Simulation summary

PBEsol gives atomic sulfur adsorbed on the (111) surface of platinum (Pt) in Fm-3m (unreconstructed, with the A step (close-packed, with a square microfacet), on the vicinal (557) surface with terraces 13.6 Å wide, one S per 8.3 Å of step, with S at the step, bonded to 2 Pt of the step's edge and 2 Pt of the step's foot) (remark: not checked against measurements; on a coarse k-mesh; may be a saddle) a site energy referenced to the most favourable position at the step of 0.15 eV.